Simulation summary

Calculations on the Ni3La3Ge2 (110) surface [Cmcm, #63] (7.8 Å thick film) with r2SCAN+rVV10 yield a density of electronic states g(E) within roughly 0.2 eV on either side of the Fermi level of 0.678 states/eV per atom.
Calculations on AgCu2Al [P4mm] with GAM yield a density of electronic states g(E) within roughly 0.2 eV on either side of the Fermi level of 0.267 states/eV per atom and a mean carrier speed at the Fermi energy of 10.54 10⁵ m/s.
Calculations on the D022 Ni3W (100) surface (3.5 Å thick film) with mBEEF yield a density of electronic states g(E) within roughly 0.2 eV on either side of the Fermi level of 1.232 states/eV per atom.
With optPBE-vdW, we obtain for the (001) surface of CeSb [Fm-3m] (6.3 Å film) a density of electronic states g(E) within roughly 0.2 eV on either side of the Fermi level of 2.304 states/eV per atom, a spin polarization near the Fermi level of 93.35 % and a highest spin magnetic moment among all atomic sites of 0.906 μB.